r2SCAN+rVV10 run on YMg(111) grown on CoSn(0001) finished: work of separation W_sep = 3.52 J m-2, shortest distance across the interface = 2.77 angstrom, ΔΦ (YMg relative to CoSn) = -1.95 eV
r2SCAN+rVV10 run on R-3m RbTbSe2(10-14) on P2/c InNbO4(110) finished: work of separation W_sep = 0.68 J m-2, shortest distance across the interface = 2.23 angstrom, interface dipole potential step ΔV = -0.15 eV
r2SCAN+rVV10 run on P6/mmm ZrB2(10-11) on Fm-3m TiN(100) finished: work of separation W_sep = 2.31 J m-2, shortest distance across the interface = 2.26 angstrom, ΔΦ (ZrB2 relative to TiN) = 1.28 eV
r2SCAN+rVV10 run on P3121 GeO2(10-10) on C2/c BiO2(100) finished: work of separation W_sep = 1.24 J m-2, shortest distance across the interface = 1.74 angstrom, interface dipole potential step ΔV = 1.55 eV